DFT results

We ran r2SCAN+SOC on orthorhombic Ta₂WVC₄ (Amm2) and found that its N(E) within ~0.2 eV of EF is 0.651 states/eV per atom.

We ran PBEsol on InB3Sb2As2 (Amm2) (-3% biaxial strain in the (001) plane) and found that its N(E) within ~0.2 eV of EF is 0.204 states/eV per atom, its energy relative to the unstrained structure is 16.35 meV/atom and its mean in-plane stress σ∥ (positive = tensile) is -4.493 GPa.